{"compound": "AlN", "system": "Hf_Al–Hf_Al center, charge +1, spin 1/2, about Cs symmetry, nucleus: Al with 4 N at 1.85 to 1.90 Å, 3.24 Å from the atom with the most spin", "method": "PBEsol on HSE06 geometries", "remark": "the isotropic part lacks core polarization", "isotropic ²⁷Al hyperfine coupling a [MHz]": 15.8, "axial ²⁷Al hyperfine coupling b (A∥ = a + 2b) [MHz]": 0.95}
{"compound": "sapphire (Al2O3)", "system": "N_O–Zn_Al center, charge 0, spin 1, about C1 symmetry, nucleus: Al with 5 O at 1.84 to 1.97 Å and 1 N at 1.90 Å, 1.9 Å from the atom with the most spin", "method": "DD-PBE0 on HSE06 geometries", "remark": "the isotropic part lacks core polarization", "isotropic ²⁷Al hyperfine coupling a [MHz]": -21.8, "axial ²⁷Al hyperfine coupling b (A∥ = a + 2b) [MHz]": 1.18}